First-principles data

Q: What does HSE06 give for the $\mathrm{W_{Ga}}$ defect in ZB gallium(III) arsenide (charge 0, spin 1/2, about D2d symmetry, nucleus: As with 4 Ga at 2.45 to 2.46 Å, 6.17 Å from the atom with the most spin, mean of 4 alike) (remark: the ground state is unsure; the isotropic part lacks core polarization; in a test radical the isotropic part was over 25% off the all-electron value)?
A: The ⁷⁵As isotropic hyperfine coupling constant a$_{iso}$ is 8.44 MHz and the axial component T of the As-75 hyperfine tensor (A∥ = a$_{iso}$ + 2T) is 1.28 MHz.

Task: estimate the HSE06 on r²SCAN geometries result for an In atom (with a share of the trapped electrons; neighbours O at 2.19, 2.22, 2.23, 2.37 and 2.49 Å; nearest metal Zn at 2.61 Å; 3.01 Å from the defect) at interstitial H (charge -1; as a hydroxyl; nearest metals Ga at 2.2 Å, Ga at 2.7 Å, Ga at 2.7 Å, Ga at 2.8 Å and In at 3.0 Å) in amorphous 1:4:1 indium-gallium-zinc oxide (remark: such values missed their lab check, which had only other elements; a learned potential made the glass; metals trap two of the electrons, and in HSE06 such forms are almost never as stable as charge +1; includes a lasting rearrangement of the glass).
Answer: ¹¹⁵In quadrupolar coupling constant C_Q -350 MHz and quadrupolar asymmetry 0.45

Q: What does harmonic transition-state theory on optB88-vdW//rev-vdW-DF2 give for the reaction Al(CH3CH(CH2)CH3)2(MeCp)* → Al(CH3CH(CH2)CH3)(MeCp)* + CH3CH(CH2)CH3* on Al-terminated D023-ZrAl3(110) (remark: the same calculation in rev-vdW-DF2 missed its lab check on barriers)?
A: The log₁₀ of the forward rate constant k$_f$ (s⁻¹) at 200 °C is 11.9, the log₁₀ of the forward rate constant k$_f$ (s⁻¹) at 300 °C is 12.0, the log₁₀ of the forward rate constant k$_f$ (s⁻¹) at 400 °C is 12.2, the base-10 logarithm of the per-site reverse rate constant in s⁻¹ at 300 °C and unit coverages is 6.3 and the log10 of the fraction of gas-phase collisions with the surface that lead to reaction at 300 °C is 0.0.

Task: estimate the HSE06 result for O on N's site next to S on N's site in wurtzite AlN (space group P63mc) (charge +1, spin 1/2, about C1 symmetry, nucleus: Al with 3 N at 1.88 to 1.91 Å and 1 O at 2.04 Å, 2.69 Å from the atom with the most spin) (remark: this charge is never the stable one; the isotropic part lacks core polarization).
Answer: ²⁷Al Fermi contact coupling A$_{iso}$ 116 MHz and b(²⁷Al) = (A$_∥$ − A$_{iso}$)/2 16.3 MHz

Q: What does r²SCAN+rVV10//rev-vdW-DF2 give for atomic F adsorbed on Ru/Si-terminated CsCl-type RuSi(110) precovered with 3.1 Cl per nm² (0.97 nm² cell) (remark: the same calculation in rev-vdW-DF2 missed its lab check on clean surfaces)?
A: The ΔE$_{ads}$ (negative for stable adsorption) is -4.61 eV and the adsorption energy relative to that on the clean surface (positive = destabilized) is -0.10 eV.

Task: estimate the optB88-vdW//rev-vdW-DF2 result for adsorbed AlHF$_2$ on Al/Ru-terminated RuAl(110) (remark: the same calculation in rev-vdW-DF2 missed its lab check).
Answer: ΔE$_{ads}$ (negative for stable adsorption) -2.64 eV and formation energy relative to Al(s), HF(g) and H$_2$(g) -5.13 eV

Task: estimate the PBE0-D3(BJ)//ωB97X-D3(BJ) result for the gas-phase dissociative ionization e⁻ + W(CO)4(thf) → W(CO)3(thf) + CO⁺ + 2 e⁻ (thf: tetrahydrofuran) (remark: not checked against measurements).
Answer: reaction threshold energy from thermochemistry at 0 K 15.99 eV

Task: estimate the harmonic transition-state theory on rev-vdW-DF2 result for the reaction CH3CH(CH3)OH* → CH3CH(CH3)O* + H* on Rh(111) precovered with 9.9 F per nm² (1.01 nm² cell) (remark: this method missed its lab check on clean surfaces' barriers; may be too fast, as any rise to the separated fragments isn't counted).
Answer: log₁₀ of the forward rate constant k$_f$ (s⁻¹) at 200 °C -2.8, log₁₀ of the forward rate constant k$_f$ (s⁻¹) at 300 °C 0.2 and log₁₀ of the forward rate constant k$_f$ (s⁻¹) at 400 °C 2.3

Q: What does r²SCAN ΔSCF on r²SCAN+rVV10 geometries give for a C atom (bonded to 2 H, N and C; one of 4 alike) of intact adsorbed Hf(NEtMe)4 on adsorbate-free Cu (111) facet (areal coverage of 0.67 per square nanometer) (remark: its lab check passed, but had no case like this)?
A: The BE(C 1s) relative to the Fermi edge with single-line experimental calibration is 285.58 eV.

Q: What does r²SCAN+rVV10 give for the ligand transfer F* + Zn(CH3)2 → CH3* + ZnF(CH3), which hands CH3 to a top Al atom (originally bonded to 6 F) on 6-fold site of α-AlF$_3$(01$\bar{1}$2) (surface unit cell of 1.92 nm²) (remark: this method missed its lab check on barriers; a higher saddle may lie on the way; a lower path may exist; a more strongly bound state lies off this path; the barrier may be largely the molecule's release from another site; the saddle may be that of another motion)?
A: The max_(i<j) (E$_j$ − E$_i$) along the reaction path, including desorption is 2.17 eV.

Q: What does r²SCAN give for an O atom (bonded to 2 In and 2 Ga; 3.52 Å from the defect) at an O vacancy holding one H (charge -1; as H on metal; the missing O was bonded to 1 In and 2 Ga; nearest metals Ga at 1.7 Å, Ga at 1.9 Å, In at 2.2 Å, In at 3.2 Å and Ga at 3.5 Å) in In-Ga-O in the amorphous phase (In:Ga at. ratio 1:2) (remark: not checked against measurements; a learned potential made the glass; the structure isn't a minimum in HSE06; metals trap two of the electrons, and in HSE06 such forms are almost never as stable as charge +1; without the cell's charged background, about 0.2 eV higher per unit of positive charge; with the core hole its sign may differ)?
A: The initial-state O 1s core-level binding energy shift relative to the O average in the defect-free film is -0.29 eV and the O 1s binding energy shift without final-state effects, relative to the same atom in the absence of the defect is 0.11 eV.

Q: What does HISS give for Te on Si's site near the interface of pseudomorphic Si0.75Ge0.25 on Si(001) (depth 2.1 Å in Si$_{0.75}$Ge$_{0.25}$ from interface 1, 4 Si nearest neighbours) (remark: one site in one model; includes a wider rearrangement of the stack; the same calculation in HSE06 missed its lab check)?
A: The E$_t$ − E$_v$ (+2/+1), Si$_{0.75}$Ge$_{0.25}$ is 0.75 eV and the E$_t$ − E$_v$ (+1/0), Si$_{0.75}$Ge$_{0.25}$ is 1.00 eV.

Q: What does r²SCAN give for the $\mathrm{v_{O}}$–$\mathrm{v_{O}}$ center in monoclinic hafnia (space group P2$_1$/c) (on O bonded to 4 Hf at 2.20 Å on average and O bonded to 4 Hf at 2.20 Å on average, magnetization 1 μB per cell at charge -1 and 0 μB per cell at charge -2) (remark: the spin is unsure; such energies were too low in their lab check)?
A: The vertical absorption energy for exciting an electron from the defect at charge -2 to the conduction band is 0.69 eV.

Task: estimate the r²SCAN result for a Si dangling bond (backed by two Si and one Ge) with B in place of the Si near the interface of SiO2 on Si0.5Ge0.5(001) strained to Si (0.8 Å deep in Si$_{0.5}$Ge$_{0.5}$, measured from interface 2) (remark: one site in one model; shallow levels aren't counted).
Answer: q(E$_F$ = E$_{VBM}$), Si$_{0.5}$Ge$_{0.5}$ 0.00 e and most stable defect charge when the Fermi energy is at the bottom of the Si$_{0.5}$Ge$_{0.5}$ conduction band -1 e

Task: estimate the rev-vdW-DF2 result for NO(ads) on Ru(0001) with an initial acetylacetonate coverage of 2.5 per nm² (1.59 nm² cell, acac: acetylacetonate) (remark: this method missed its lab check on clean surfaces).
Answer: ΔE$_{ads}$ (negative for stable adsorption) -2.82 eV

Q: What does r²SCAN ΔSCF on r²SCAN+rVV10 geometries give for an O atom (in C9H21O3Ti; bonded to C and Ti; accepting an H bond from N; one of 3 alike) of the adsorbed product of the step N-H* + Ti(OiPr)4 → N-Ti(OiPr)3* + iPrOH on TiN(111), with a full layer of NH in the places of the next N (coverage 1.08 per nm²) (remark: not checked against measurements; an idealized termination; the product may have lower forms)?
A: The initial-state part of the O 1s shift (relative to O bonded to C and Ti in gaseous Ti(OiPr)4, after adding the adsorbate-free surface's work function) is -0.25 eV.